Simulation summary

1. Fe2BaSe3 (Pm): r2SCAN+rVV10 total magnetic moment per atom 0.0 μB per atom
2. CuY2BaO5 (Pnma): HSE calculated min. direct gap 3.78 eV
3. AlNi15O16 (P4/mmm): r2SCAN+U volume per atom 9 A^3/atom
4. Y3Pd20Si6 (Fm-3m): r²SCAN enthalpy of formation -0.8 eV/atom
5. Fe4Bi2O9 (Pbam): r²SCAN total magnetic moment per atom 0.0 μB per atom
6. Ta4Mg9Li10O24 (P1): HSE calculated bandgap energy 6.1 eV
7. AuCu2O4 (C2/c): r2SCAN+U+rVV10 highest magnetic moment on any atom 0.55 μ_B, magnetization 0.00 T, ferromagnetic stabilization energy relative to the lowest competing magnetic order -24.2 meV per magnetic atom
8. NbO(PO4) (Pca21): HSE calculated min. direct gap 4.13 eV, calculated E_gap with SO coupling 4.12 eV